* TiFeLaCaO₆ (space group Pc): r²SCAN+U and HSE06 elastic constant (C46) -0.9 GPa
* K3BiO3 (space group I-43m): r²SCAN elastic constant (C11) 54.9 GPa, elastic constant (C12) 16.6 GPa, elastic constant (C44) 14.0 GPa
* Ca₂GeB₂O₇ (space group P4̄2₁m): r²SCAN elastic constant (C11) 283 GPa, elastic constant (C12) 109 GPa, elastic constant (C13) 74.3 GPa, elastic constant (C33) 236 GPa, elastic constant (C44) 71.6 GPa, elastic constant (C66) 100 GPa
* Ba3SrMg2Te2O12 (space group R3m): r²SCAN elastic constant (C11) 251 GPa, elastic constant (C12) 74.2 GPa, elastic constant (C13) 60.6 GPa, elastic constant (C33) 264 GPa, elastic constant (C44) 74.1 GPa, elastic constant (C14) -18.8 GPa
* ZnMgS₂ (space group Pna2₁): r²SCAN elastic constant (C11) 105 GPa, elastic constant (C12) 55.3 GPa, elastic constant (C13) 44.2 GPa, elastic constant (C22) 104 GPa, elastic constant (C23) 46.2 GPa, elastic constant (C33) 115 GPa
* AsSe₂ (space group C2): r²SCAN+rVV10 and r²SCAN elastic constant (C11) 85.1 GPa, elastic constant (C12) 20.1 GPa, elastic constant (C13) 16.7 GPa, elastic constant (C22) 26.9 GPa, elastic constant (C23) 5.2 GPa, elastic constant (C33) 22.2 GPa
* Ti2Ni2GaBi (space group I-42d): r²SCAN elastic constant (C11) 228 GPa, elastic constant (C12) 85.5 GPa, elastic constant (C13) 82.1 GPa, elastic constant (C33) 224 GPa, elastic constant (C44) 71.8 GPa, elastic constant (C66) 72.7 GPa
* TeOF₂ (space group P2₁): r²SCAN+rVV10 and r²SCAN elastic constant (C46) -5.6 GPa
* ZnGeSe2 (space group P3m1): r²SCAN+rVV10 and r²SCAN elastic constant (C11) 104 GPa, elastic constant (C12) 37.7 GPa, elastic constant (C13) 31.1 GPa, elastic constant (C33) 72.0 GPa, elastic constant (C44) 24.8 GPa, elastic constant (C14) 11.2 GPa
* magnesium gallium selenide (space group I4̄): r²SCAN+rVV10 and r²SCAN elastic constant (C11) 57.8 GPa, elastic constant (C12) 25.7 GPa, elastic constant (C13) 35.2 GPa, elastic constant (C33) 58.2 GPa, elastic constant (C44) 33.5 GPa, elastic constant (C66) 26.7 GPa
* CaSc2TiO6 (space group R3): r²SCAN elastic constant (C11) 305 GPa, elastic constant (C12) 148 GPa, elastic constant (C13) 103 GPa, elastic constant (C33) 249 GPa, elastic constant (C44) 73.2 GPa, elastic constant (C14) 9.7 GPa
* Zr2Se3S (space group Pmn21): r²SCAN+rVV10 and r²SCAN elastic constant (C44) 6.5 GPa, elastic constant (C55) 7.0 GPa, elastic constant (C66) 47.1 GPa
* Ba4TiP4 (space group P-43n): r²SCAN+rVV10 and r²SCAN elastic constant (C11) 81.3 GPa, elastic constant (C12) 27.5 GPa, elastic constant (C44) 16.3 GPa
* Ba₂NbO₉P₂F (space group P2₁): r²SCAN elastic constant (C46) -1.0 GPa
* Al₂Zn₃S₆ (space group R3): r²SCAN elastic constant (C15) -0.1 GPa
* MgAg₂GeO₄ (space group I4̄): r²SCAN elastic constant (C16) -1.7 GPa
* FeCaOS (space group P6₃mc): r²SCAN and HSE06 elastic constant (C11) 126 GPa, elastic constant (C12) 56.8 GPa, elastic constant (C13) 57.9 GPa, elastic constant (C33) 95.9 GPa, elastic constant (C44) 35.7 GPa
* SrRhTeO6 (space group P312): r²SCAN and HSE06 elastic constant (C11) 221 GPa, elastic constant (C12) 112 GPa, elastic constant (C13) 57.6 GPa, elastic constant (C33) 109 GPa, elastic constant (C44) 38.7 GPa, elastic constant (C15) -16.6 GPa
* SnAg₂SrSe₂S₂ (space group C2): r²SCAN+rVV10 and r²SCAN elastic constant (C44) 15.0 GPa, elastic constant (C55) 8.7 GPa, elastic constant (C66) 17.1 GPa, elastic constant (C15) 1.2 GPa, elastic constant (C25) -3.1 GPa, elastic constant (C35) 1.1 GPa
* Ga₃LaSrO₇ (space group Cmm2): r²SCAN elastic constant (C44) 35.5 GPa, elastic constant (C55) 40.1 GPa, elastic constant (C66) 45.3 GPa
* IrPtSrO₆ (space group P312): r²SCAN and HSE06 elastic constant (C11) 205 GPa, elastic constant (C12) 116 GPa, elastic constant (C13) 70.0 GPa, elastic constant (C33) 104 GPa, elastic constant (C44) 42.3 GPa, elastic constant (C15) -11.7 GPa
* Co-1212 (CoCu₂YSr₂O₇): r²SCAN+U and HSE06 elastic constant (C11) 191 GPa, elastic constant (C12) 76.1 GPa, elastic constant (C13) 70.5 GPa, elastic constant (C22) 244 GPa, elastic constant (C23) 89.9 GPa, elastic constant (C33) 262 GPa
* Li₃VO₄·6H₂O (space group R3): r²SCAN elastic constant (C11) 66.7 GPa, elastic constant (C12) 37.2 GPa, elastic constant (C13) 29.5 GPa, elastic constant (C33) 65.7 GPa, elastic constant (C44) 12.7 GPa, elastic constant (C14) 2.1 GPa